Calculated properties

| Compound | Case | Method | Remark | Shortest bond length Ti-N [Å] | Longest bond length Ti-N [Å] | Bond length Ti-O (to the adsorbate) [Å] |
|---|---|---|---|---|---|---|
| clean TiN(100) slab | surface Ti atom (bonded to 5 N, and to O of the adsorbate; level with the adsorbate-free surface's top heavy atom) beside the adsorbed product of the step CoCp(CO)2 → Co(C5H5)(CO)* + CO*, surface coverage 0.86 nm⁻² | r2SCAN+rVV10 | the product may have lower forms | 2.09 | 2.13 | 2.19 |